First-principles data

compound, space group, system, functional, remark, result
Ca2AsH, P4/nmm, "(001) surface, 8.1 Å film", r2SCAN+rVV10, -, calculated band gap 1.76 eV
KNaLaNbO5, P4/nmm, "(100) surface, 5.8 Å film", r²SCAN, -, ionization potential (IP) 5.34 eV
Rb2ThCl2I4, "C2/m, monoclinic", "neutral chlorine vacancy (V_Cl), 36-atom supercell, referenced to the pure elements", r²SCAN, -, E_form 4.46 eV
TaMo3Se8, "Imm2, orthorhombic", "niobium on the molybdenum site (Nb_Mo) (site 2 of 2), 1 in every 6 substituted", r2SCAN+D3(BJ), -, substitution energy -0.66 eV
Al6P5As, C222, "Zn substituting for Al (next to 1 As and 3 P), 1 in 24", PBEsol, -, substitution energy 1.50 eV
FeCoHfSi2, I-4m2, "neutral Co-on-Fe antisite, 25-atom cell, from the pure elements", r²SCAN, -, E_form -0.62 eV
Ti2Ge, P63/mmc, "(10-10) surface, 11.6 Å film", LDA, doubtful: it includes the strain energy of another functional's geometry, surface formation energy 2.45 J/m^2
Ir2Pd3, R-3m, -, r²SCAN, -, density of states within about 0.4 eV of the Fermi energy 1.198 states/eV per atom
InGa4NAs4, "R3m, rhombohedral", "neutral nitrogen vacancy (V_N), 40-site supercell", r2SCAN+D4, "doubtful: the moment doesn't fit the electron count, so bands are partly filled on this k-mesh", M_tot per cell 0.773 μB; largest on-site spin moment 0.025 μB
Au2Zn2In (100) surface, "I4/mmm, tetragonal", 9.2 Å thin film, r²SCAN, -, density of states within about 0.2 eV of the Fermi energy 0.326 states/eV per atom
2H-MoS2, -, "copper on the molybdenum site (Cu_Mo), 25% Cu doping", DD-PBE0, -, calculated gap between the highest occupied and lowest unoccupied levels 0.000 eV
MgNiSi, "Pnma, orthorhombic", "copper on the nickel site (Cu_Ni), 1 in every 8 substituted", HSE06, -, density of states within about 0.4 eV of the Fermi energy 0.284 states/eV per atom